Calculated properties

| formula | symmetry | case | method | remark | substitution energy [eV] |
|---|---|---|---|---|---|
| inverse spinel magnesium indium oxide | Imma, no. 74 | Cd_In center (6-fold site), 1 in 8 | LDA | doubtful: it includes the strain energy of another functional's geometry | 3.16 |
| triclinic Zn10Ni2Sc | P-1, no. 2 | Ag_Ni center, 1 in 4 | PBEsol | - | 0.85 |
| trigonal Al5Co | P-3m1, no. 164 | Pb_Al center (site 2 of 3), 1 in 20 | SevenNet-0 (machine-learned potential) | - | 1.74 |
| SbP5 | Cm | Ge substituting for P (site 2 of 5), 1 in 30 | r2SCAN+D3(BJ) | - | -0.03 |
| ikunolite (Bi4S3) | - | Te_S center (6-fold site), 1 in 12 | vdW-DF-cx | doubtful: it includes the strain energy of another functional's geometry | 0.91 |
| trigonal RuSrTeO6 | P312, no. 149 | N_O center, 1 in 18 | N12 | doubtful: it includes the strain energy of another functional's geometry | 3.27 |
| tetragonal La5Ca | P4/mmm, no. 123 | Hf_Ca center, 1 in 4 | HSE06 | - | 1.26 |
| Mn2CdBr6 | - | S_Br center in a sheet, 1 in 24 | LDA | doubtful: it includes the strain energy of another functional's geometry | 1.40 |